B4HfTi (P6/mmm, #191) by WC → electronic density of states near the Fermi level (within about 0.2 eV) 0.137 states/eV per atom